First-principles data

r²SCAN+rVV10 run on Bi2SbAs [R3m] finished: interband ε2 at 3 eV = 27, interband ε2 at 5 eV = 4.9
r2SCAN run on Mg2HfTaN4 [P2/m, No. 10] finished: interband ε2 at 0.5 eV = 1.2, interband ε2 at 0.75 eV = 0.28, interband ε2 at 1 eV = 0.41, interband ε2 at 1.25 eV = 2.6, interband ε2 at 1.5 eV = 0.79, interband ε2 at 2 eV = 0.15
r2SCAN run on Zr2Ag3 [P4/nmm] finished: interband ε2 at 0.5 eV = 39, interband ε2 at 0.75 eV = 24, interband ε2 at 1 eV = 29, interband ε2 at 1.25 eV = 28, interband ε2 at 1.5 eV = 28, interband ε2 at 2 eV = 21
r2SCAN run on YCr2C2 [Fddd, No. 70] finished: interband ε2 at 0.5 eV = 48, interband ε2 at 0.75 eV = 44, interband ε2 at 1 eV = 31, interband ε2 at 1.25 eV = 24, interband ε2 at 1.5 eV = 21, interband ε2 at 2 eV = 16
r2SCAN run on Pd8AuZn2 [C2/m] finished: interband ε2 at 0.5 eV = 102, interband ε2 at 0.75 eV = 68, interband ε2 at 1 eV = 49, interband ε2 at 1.25 eV = 33, interband ε2 at 1.5 eV = 26, interband ε2 at 2 eV = 18
r2SCAN run on Ca3Ni2Al7 [R-3m, No. 166] finished: interband ε2 at 0.5 eV = 81, interband ε2 at 0.75 eV = 45, interband ε2 at 1 eV = 34, interband ε2 at 1.25 eV = 26, interband ε2 at 1.5 eV = 19, interband ε2 at 2 eV = 14
r2SCAN run on In2Ga3 [R-3m, No. 166] finished: interband ε2 at 0.5 eV = 73, interband ε2 at 0.75 eV = 62, interband ε2 at 1 eV = 38, interband ε2 at 1.25 eV = 41, interband ε2 at 1.5 eV = 42, interband ε2 at 2 eV = 27
r2SCAN run on ScRh4CuAl2 [P4/mmm] finished: interband ε2 at 3 eV = 12, interband ε2 at 5 eV = 9.3
r²SCAN+rVV10 run on Y5AsSe5 [C2/m, No. 12] finished: interband ε2 at 3 eV = 2.5, interband ε2 at 5 eV = 7.7
r2SCAN run on La2CeYN4 [P2/m, No. 10] finished: interband ε2 at 0.5 eV = 6.1, interband ε2 at 0.75 eV = 7.6, interband ε2 at 1 eV = 13, interband ε2 at 1.25 eV = 9.6, interband ε2 at 1.5 eV = 2.4, interband ε2 at 2 eV = 2.4
r2SCAN run on CaPdSi [Imm2, No. 44] finished: interband ε2 at 3 eV = 10, interband ε2 at 5 eV = 6.6
r2SCAN run on MgPt4Cu3 [Pmma, No. 51] finished: interband ε2 at 3 eV = 12, interband ε2 at 5 eV = 5.6
r2SCAN run on SrAgAu [P-6m2, No. 187] finished: interband ε2 at 3 eV = 3.1, interband ε2 at 5 eV = 4.0
r2SCAN run on ZrGa2 [I41/amd, No. 141] finished: interband ε2 at 3 eV = 18, interband ε2 at 5 eV = 12
r2SCAN run on MgNbNiIr [F-43m, No. 216] finished: interband ε2 at 3 eV = 23, interband ε2 at 5 eV = 9.1
r2SCAN run on Ta3GeC [Cmcm, No. 63] finished: interband ε2 at 3 eV = 16, interband ε2 at 5 eV = 12